First-principles data

1. the transition state of the gas-phase reaction HfCl4 + Si(OH)3(Si(OH)3) → Hf(Si(OH)3)Cl3 + SiCl(OH)3, singlet path; second reactant: a molecular model of an oxygen vacancy, which is an Si-Si bond; surface modeled: silica: ωB97X-D3(BJ) (remark: another of the model's groups binds in the highest saddle, which may lie too low) forming Si–Cl bond length 2.04 Å, Mayer bond index for the forming Si-Cl bond 1.17
2. TS of the ligand exchange SnH3Cl(g) + SiH4(g) → SnH4(g) + SiH3Cl(g), S = 0 pathway: ωB97X-D3(BJ) forming Si–Cl bond length 2.40 Å, Mayer bond index for the forming Si-Cl bond 0.60
3. TS of the ligand exchange SnCl2(g) + SiF4(g) → SnClF(g) + SiClF3(g), elementary reaction 1 of 2 in the spin-singlet route: ωB97X-D3(BJ) Si-Cl internuclear distance for the bond formed in going from reactants to products 2.30 Å, MBO(Si–Cl) for the bond formed during the reaction 0.70
4. gas-phase formation of SiBr(CH3)3 and HCl from SiCl(CH3)3 and HBr by protonolysis: ωB97X-D3(BJ) length of the first reactant's silicon–chlorine bond undergoing reaction 2.08 Å, Si–Cl Mayer bond order in the first reactant (reacting bond) 1.09, Hirshfeld stockholder charge of the first reactant's silicon atom 0.39 e, bond distance d(H–Br) (reactant 2, reacting bond) 1.42 Å, Mayer's bond order for the reacting hydrogen-bromine bond in the second-listed reactant 0.99
5. transition state for the gas-phase silylation reaction ScCl3 + Si2Cl6 → Sc(SiCl3)Cl2 + SiCl4, S = 0 pathway: ωB97X-D3(BJ) forming Si–Cl bond length 2.07 Å, Mayer bond index for the forming Si-Cl bond 1.08
6. precursor complex in the gas-phase ligand metathesis of InCl3 with SiH2I2 giving InCl2I and SiH2ClI, singlet spin state: ωB97X-D3(BJ) Si-Cl internuclear distance for the bond formed in going from reactants to products 3.44 Å, MBO(Si–Cl) for the bond formed during the reaction 0.06
7. intermediate of the gas-phase ligand exchange MoCp2Cl2 + SiH3N(CH3)2 → Mo(N(CH3)2)Cp2Cl + SiH3Cl, spin singlet, having only the reactant's Si-N and the product's Mo-N among the reacting bonds: ωB97X-D3(BJ) Si-Cl internuclear distance for the bond formed in going from reactants to products 3.07 Å, MBO(Si–Cl) for the bond formed during the reaction 0.23